4H-carborundum, iron replacing silicon (FeSi), 4H, Si(h) site, neutral defects at 1×10²⁰ cm⁻³, directionally averaged / HSE06 (partly with r2SCAN force constants) + T-matrix and Boltzmann transport (remark: the same calculation in r2SCAN missed its lab check; from a small supercell, whose images affect the defect strongly) / κL reduction at 300 K 43 % / extra thermal resistivity at T = 300 K 1.6 m K/kW
diamond (carbon), ruthenium substitutional (RuC), uncharged defects, concentration 1×10^20 cm^-3 / HSE06 (partly with r2SCAN force constants) + T-matrix and Boltzmann transport (remark: the same calculation in r2SCAN missed its lab check; from a small supercell, whose images affect the defect strongly) / κL reduction at 300 K 78 % / extra thermal resistivity at T = 300 K 1.3 m K/kW